Mg3RhCu2 in P4/mmm | r²SCAN | optical reflectivity R at 450 nm: 61 % | optical reflectivity R at 550 nm: 71 % | optical reflectivity R at 633 nm: 77 % | optical reflectivity R at 650 nm: 78 %
SrMg9Al3 in C2/m | r²SCAN | optical reflectivity R at 450 nm: 80 % | optical reflectivity R at 550 nm: 80 % | optical reflectivity R at 633 nm: 80 % | optical reflectivity R at 650 nm: 80 %
Ba2Bi3 in Immm | r2SCAN+rVV10 | optical reflectivity R at 450 nm: 50 % | optical reflectivity R at 550 nm: 51 % | optical reflectivity R at 633 nm: 52 % | optical reflectivity R at 650 nm: 52 %
intermetallic Y$_3$Ir$_8$Zn in R3m, no. 160 | r²SCAN | optical reflectivity R at 450 nm: 65 % | optical reflectivity R at 550 nm: 70 % | optical reflectivity R at 633 nm: 70 % | optical reflectivity R at 650 nm: 69 %